formula; space group; method; remark; TO phonon at Γ [cm⁻¹]; experiment
rock salt barium monoxide; Fm-3m; SCAN; -; 102; zone-centre TO phonon 132 cm⁻¹ (cubic)
rhombohedral Sb2Te3; R-3m; revPBE; "it relaxed far from the starting structure; the highest polar mode's"; 155; -
LiH (lithium hydride); Fm-3m; HSE06+D3; -; 717; zone-centre TO phonon 592 cm⁻¹ (natural Li, infrared reflectivity)
CoTiO3 (cobalt(II) titanate); R-3; r²SCAN; the highest polar mode's; 670; -
cubic BaZrO3; Pm-3m; vdW-DF2; the highest polar mode's; 466; -
rock-salt CrN; Fm-3m; B3LYP; -; 365; -
rock salt niobium monocarbide; Fm-3m; revPBE; -; 508; zone-centre TO phonon 17 THz (zone-centre optical mode, TO and LO not distinguished)
rock-salt RbI; Fm-3m; LAK; -; 82.3; zone-centre TO phonon 74 cm⁻¹
TiS3 (titanium trisulfide); P2_1/m; PBE0; the highest polar mode's; 592; -
chalcopyrite ZGP; I-42d; r²SCAN+rVV10; the highest polar mode's; 398; -
chalcostibite CuSbS2; Pnma; PBE; the highest polar mode's; 321; -
rock salt sodium fluoride; -; revPBE+D3; -; 247; zone-centre TO phonon 244 cm⁻¹ (cubic)
CaF2 (calcium fluoride); Fm-3m; LDA; -; 278; zone-centre TO phonon 257 cm⁻¹ (infrared-active mode)
rock salt barium selenide; -; optB88-vdW; -; 108; zone-centre TO phonon 100 cm⁻¹
KI; Fm-3m; RPBE; -; 71.4; zone-centre TO phonon 101 cm⁻¹ (cubic)
3C-SiC; F-43m; r²SCANh; -; 808; zone-centre TO phonon 793 cm⁻¹ (3C (zincblende), inelastic X-ray scattering)